Computed values

Within rev-vdW-DF2, SiHI adsorbed on Si-terminated tetragonal WSi2(112) is found to have a shortest adsorbate-surface Si-Si bond length of 2.27 angstrom, a closest Si(ads)–W(surf) contact of 2.56 angstrom, an adsorbate Si–H bond length of 1.50 angstrom and an adsorbate Si–I bond length of 2.51 angstrom.
a slab model of the orthorhombic Pca21 HfO₂ (100) surface (free-standing, 6 cation layers) (polar c axis, coverage of 1 H₂O per 25 Å² on each face) was studied in r²SCAN+rVV10 (remark: this method missed its lab check), where its specific surface energy (mean of both faces, relative to the crystal and free H2O at 0 K) equals 0.60 J m⁻² and its [E(slab + n H₂O) − E(bare slab) − n E(H₂O)]/n equals -2.191 eV.
Within r²SCAN on r²SCAN+rVV10 geometries, a slab model of the orthorhombic Pca21 Hf₀.₅Zr₀.₅O₂ (010) surface (free-standing, 6 cation layers) (polar c axis, layer-by-layer Hf/Zr ordering, 2 adsorbed HCl per face per 27 Å² surface unit cell) (remark: not checked against measurements; sensitive to the arrangement of H) is found to have a magnitude of the vacuum potential step across the slab of 0.01 eV.
a P4mm KNbO₃(001) slab between two SrO-terminated SrNbO₃(001) electrodes held at the same potential (17 cation planes thick, ending in NbO2, cubic perovskite SrNbO3 strained to fit the film, abrupt single-domain model, planes counted from the interface that the polarization points away from) was studied in r²SCAN+rVV10 (remark: not checked against measurements), where its mean Bader charge per cation in cation plane 13 equals 2.80 e, its mean Bader charge per cation in cation plane 14 equals 0.83 e, its mean Bader charge per cation in cation plane 15 equals 2.78 e, its mean Bader charge per cation in cation plane 16 equals 0.83 e and its mean Bader charge per cation in cation plane 17 equals 2.72 e.
Within DFT-r2SCAN, interstitial Rh in 4H-SiC (space group P63mc) (net spin 1 μB at charge 0 and 0 μB at charge -1) (remark: the carrier changes its orbital on the way; from an extrapolated curve; such barriers missed their lab check, and real ones can be far lower) is found to have a classical hole-capture energy barrier from the crossing of the configuration-coordinate curves, initial charge -1 of 0.34 eV.
Within PBEsol on rescaled r²SCAN geometries, P trapped at a vacancy of Sc in Al3Sc (space group Pm-3m) (P next to 8 Al and 1 Sc, including the vacancy's formation, P taken from P2 gas, removed Sc referred to the pure element) (remark: not checked against measurements) is found to have an energy of solution ΔE_sol (ZPE not included) of 1.64 eV and a heat of solution with the ZPE correction calculated in r2SCAN of 1.66 eV.
Within DFT-r2SCAN, Na on Ga's site in beta-Ga2O3 (space group C2/m) (on the 4i site with 6 O neighbours at a mean 1.99 Å) is found to have a d_min(Na–O), q = 0 of 2.08 angstrom, a Na displacement from the ideal lattice site, charge state 0 of 0.14 angstrom, a d_min(Na–O), q = -1 of 2.10 angstrom, a Na displacement from the ideal lattice site, charge state -1 of 0.05 angstrom, a d_min(Na–O), q = -2 of 2.10 angstrom and a Na displacement from the ideal lattice site, charge state -2 of 0.04 angstrom.
Within r²SCAN with a full core hole, an O atom (neighbours Ga at 1.96 Å (which has 4 O), Zn at 2.04 Å (4 O), Zn at 2.05 Å (4 O), In at 2.12 Å (5 O); 2.32 Å from the defect) at an O vacancy (charge +2; the missing O was bonded to 2 In and 1 Zn; nearest metals Zn at 2.0 Å, In at 2.5 Å, In at 2.6 Å, Zn at 2.8 Å and Zn at 3.0 Å) in amorphous InGaZnO₄ cooled from the melt at 270 K/ps (remark: such values missed their lab check; a learned potential made the glass; includes a lasting rearrangement of the glass) is found to have a ΔE_onset (O K-edge XAS, relative to the same atom without the defect) of 0.03 eV and a centre-of-gravity shift of the O K-edge absorption spectrum with respect to the same atom in the defect-free cell of -0.35 eV.
Within r²SCAN+rVV10, Ta_4 cluster adsorbed on Ru(0001) (lowest-energy flat-lying configuration) is found to have a d_min(Ta-Ta) in the cluster of 2.88 angstrom, a minimum distance to surface Ru atoms of 2.36 angstrom, a net Bader charge of the cluster of 2.78 e, a total Hirshfeld spin moment of the cluster of 0.0 μB and a cluster adhesion energy referenced to the unrelaxed gas-phase cluster in its supported shape (positive means bound) of 22.35 eV.
palladium cluster (n = 5) on a monolayer MoS₂ support (most stable isomer not lying flat on the surface) was studied in r²SCAN+rVV10, where its d_min(Pd-Pd) in the cluster equals 2.58 angstrom, its minimum distance to surface S atoms equals 2.24 angstrom, its net Bader charge of the cluster equals 0.48 e, its total Hirshfeld spin moment of the cluster equals 0.0 μB and its cluster adhesion energy referenced to the unrelaxed gas-phase cluster in its supported shape (positive means bound) equals 5.61 eV.
Within r²SCAN+rVV10, OH adsorbed on α-cristobalite SiO2(101) with 4.9 single silanols per nm² (coverage 0.61 per nm², intact) is found to have a distortion energy of the surface on adsorption of 0.22 eV, an adsorbate distortion energy of 0.01 eV, an interaction energy of the deformed adsorbate and surface of -0.81 eV, a nonlocal vdW term of the adsorption energy of -0.07 eV, a change in zero-point energy upon adsorption of 0.09 eV and a harmonic wavenumber of the highest-frequency adsorbate mode of 3302 cm-1.
An unsupported (001) film with a thickness of 1.77 nm, made of NbAs (niobium arsenide) (space group I4₁md) (thickness: 12 atomic layers, termination: asymmetric (Nb on top), top-side adsorbate: ordered O at 8.3 atoms/nm², temperature: 300 K, transport axis: in-plane <100> with the higher conductance) was studied in DFT-r2SCAN (remark: not checked against measurements), where its ballistic Landauer conductance per width equals 5.34 G₀/nm, its ballistic conductance per unit area equals 0.234 ×10¹⁵ S/m², its ballistic conductance per unit area relative to bulk equals 4.64 and its σ/σ_bulk in the constant relaxation time approximation with τ = τ_bulk equals 4.20.
An O atom (bonded to 1 In, 1 Ga and 1 Zn; 3.31 Å from the defect) at an O vacancy (charge 0; the missing O was bonded to 1 Ga and 3 Zn; nearest metals Ga at 1.6 Å, Zn at 1.6 Å, Zn at 1.9 Å, Zn at 2.5 Å and Zn at 3.3 Å) in amorphous indium gallium zinc oxide with an atomic ratio of In:Ga:Zn = 1:3:6 was studied in DFT-r2SCAN (remark: not checked against measurements; a learned potential made the glass; with the core hole its sign may differ), where its initial-state O 1s binding energy relative to the average for oxygen in the defect-free film equals -0.41 eV and its initial-state O 1s core-level binding energy shift relative to the same atom in the defect-free structure equals 0.04 eV.
Within harmonic transition-state theory on rev-vdW-DF2, the reaction Mo(CH2CHCH2)Cp(CO)2* + O* → Mo(cyclo[CCHCHCHCH])(CH2CHCH2)(CO)2* + OH* on Mo(321) (remark: this method missed its lab check on barriers; the barrier may be far too high, as the path may not begin at the reactant's lowest pose) is found to have a log₁₀(k_1/s⁻¹), forward step, per site with θ = 1 for each adsorbed reactant, T = 200 °C of -19.6, a log₁₀(k_1/s⁻¹), forward step, per site with θ = 1 for each adsorbed reactant, T = 300 °C of -13.8, a log₁₀(k_1/s⁻¹), forward step, per site with θ = 1 for each adsorbed reactant, T = 400 °C of -9.7 and a lg(k_rev/s⁻¹) at 300 °C, site-normalised, unit coverages of -16.0.
Within HISS, one N atom replacing one O atom in amorphous In-Ga-Zn oxide (In:Ga:Zn atomic ratio 2:1:1) (in place of an O atom that was bonded to four In atoms at 2.10, 2.17, 2.19 and 2.38 Å) (remark: a learned potential made the glass; not checked against measurements, and a related check on crystals missed; one site in one model) is found to have a reaction energy E_r for occupying the vacant O site from ½N₂ (charge state going from 0 to -1, electron chemical potential at the CBM, negative if downhill) of -0.64 eV and a reaction energy E_r for occupying the vacant O site from ½N₂ (charge state going from +2 to -1, electron chemical potential at the CBM, negative if downhill) of -2.26 eV.
Within PBEsol ΔSCF on r²SCAN+rVV10 geometries, a surface Ta atom (bonded to 5 N, and to N of the adsorbate; 0.6 Å below the adsorbate-free surface's top heavy atom) beside reacted N2O (split into N2 (on Ta) and O (on Ta)) on clean, distorted cubic TaN(100) surface (adsorbate coverage of 0.65 per nm²) (remark: its lab check passed, but had no case like this; the thin slab distorts; the surface is metastable, as it has a lower form; the slab is probably too thin, so it may be 0.4 eV off; other products may be lower) is found to have a XPS chemical shift of Ta 4f7/2 from the substrate component of -0.23 eV.
Within ωB97M-V//ωB97X-D3(BJ), the gas-phase dissociative electron attachment e⁻ + Y(SH)2 → Y(SH)⁻ + SH (remark: not checked against measurements) is found to have a 0 K thermochemical limit for the reaction of 3.04 eV.
An In atom (neighbours O at 2.01, 2.05, 2.10 and 2.18 Å; nearest metal In at 3.25 Å; 2.27 Å from the defect) at an O vacancy (charge +1; the missing O was bonded to 4 In; nearest metals In at 2.2 Å, In at 2.3 Å, In at 2.3 Å, In at 2.4 Å and In at 3.6 Å) in a-InGaO (In:Ga = 3:1) was studied in DFT-r2SCAN (remark: not checked against measurements; a learned potential made the glass; it may ionize in a larger cell; this method's Ga and In couplings were 30 to 70% too small in two measured radicals; the isotropic part lacks core polarization; this form is never the stable one in HSE06), where its Fermi contact term for ¹¹⁵In equals 450 MHz, its weakest principal hyperfine coupling to the indium-115 nucleus equals 429 MHz, its second-strongest principal hyperfine coupling to the indium-115 nucleus equals 432 MHz and its largest-magnitude principal value of the ¹¹⁵In hyperfine tensor equals 488 MHz.
V_Ni on NiSi(011) (MnP prototype, Si termination) (unreconstructed surface, lowest-energy termination) was studied in DFT-PBEsol (remark: the same calculation in r2SCAN missed its lab check on pure metals' adatoms; a lower path may exist; may not be converged with the cell's size), where its migration energy E_m for motion across [100] equals 1.17 eV and its Arrhenius activation energy for diffusion (formation + migration) at right angles to [100], stoichiometric material at 300 °C equals 1.93 eV.
Within DFT-r2SCAN, an O atom (bonded to 1 In and 3 Zn; 2.81 Å from the defect) at interstitial H (charge -1; as H on metal; nearest metals Zn at 1.7 Å, Zn at 1.8 Å, In at 2.7 Å, Zn at 2.7 Å and Zn at 2.9 Å) in a-InZnO (In:Zn = 1:3) (remark: not checked against measurements; a learned potential made the glass; usually not the lowest form at this charge; without the cell's charged background, about 0.2 eV higher per unit of positive charge; with the core hole its sign may differ) is found to have an initial-state O 1s binding energy relative to the average for oxygen in the defect-free film of 0.05 eV and an initial-state O 1s core-level binding energy shift relative to the same atom in the defect-free structure of -0.05 eV.
an isolated pair of neutral Mg and Ca atoms (lowest electronic state found, spin-unrestricted) was studied in scalar-relativistic r²SCAN, where its ⟨S²⟩ at 0.4 Å equals 0.00, its ⟨S²⟩ at 0.45 Å equals 2.00, its ⟨S²⟩ at 0.5 Å equals 2.00, its ⟨S²⟩ at 0.6 Å equals 2.01, its ⟨S²⟩ at 0.7 Å equals 2.02 and its ⟨S²⟩ at 0.8 Å equals 1.00.
A Zn atom (neighbours O at 1.96, 1.99 and 2.08 Å; H at 1.61 Å; nearest metal Zn at 2.89 Å; 1.61 Å from the defect) at an O vacancy holding one H (charge -1; as H on metal; the missing O was bonded to 1 In and 2 Zn; nearest metals Zn at 1.9 Å, Zn at 2.2 Å, In at 2.4 Å, In at 2.8 Å and Zn at 3.1 Å) in amorphous indium gallium zinc oxide with an atomic ratio of In:Ga:Zn = 2:1:3 was studied in r²SCAN ΔSCF (remark: not checked against measurements; a learned potential made the glass; it may ionize in a larger cell; metals trap two of the electrons, and in HSE06 such forms are almost never as stable as charge +1; without the cell's charged background, about 0.2 eV higher per unit of positive charge), where its Zn 2p XPS binding energy shift vs. the mean over Zn atoms in the defect-free film equals 0.32 eV.
N on O's site in amorphous In-Ga-Zn oxide (In:Ga:Zn = 3:1:1) (at an O site originally bonded to In at 2.12 Å, In at 2.24 Å, In at 2.34 Å, In at 2.37 Å) was studied in DFT-r2SCAN (remark: a learned potential made the glass; not checked against measurements, and a related check on crystals missed; one site in one model), where its reaction energy E_r for occupying the vacant O site from ½N₂ (charge state going from 0 to -1, electron chemical potential at the CBM, negative if downhill) equals 0.85 eV and its reaction energy E_r for occupying the vacant O site from ½N₂ (charge state going from +2 to -1, electron chemical potential at the CBM, negative if downhill) equals 2.10 eV.
Within DFT-r2SCAN, threefold-coordinated Si atom bonded to two Si and one O, close to the HfO₂/Si(001) interface (0.6 Å into the Si from interface 2, the lower (001) face of Si against HfO2, total charge 0, reaction: Si-H + H′2 → Si-H′ + HH′) (remark: one path at one site in one model; the products have a lower arrangement; the same calculation in HSE06 missed its lab check) is found to have a final-state energy E_FS measured from the neutral passivated site and gas-phase H₂ at infinite separation of 0.81 eV.